LDA gives a parallel-stacked heterobilayer of SnSe2 on HfSe2 switched from AbC AbC to AbC BcA by interlayer sliding (stacking sequence read from the bottom up, capital letters denote anions, lattice-matched by strain) (remark: not checked against measurements) a peak interlayer shear stress (out of AbC AbC stacking) of 481 MPa.
r2SCAN+rVV10 gives an antiparallel bilayer of HfS2 on H-MoTe2 sliding from AbA BaC to AbA CbA stacking (stacking sequence read from the bottom up, capital letters denote anions, lattice-matched by strain) (remark: not checked against measurements; rough, as the gap is nearly or fully closed) a peak interlayer shear stress (out of AbA CbA stacking) of 376 MPa.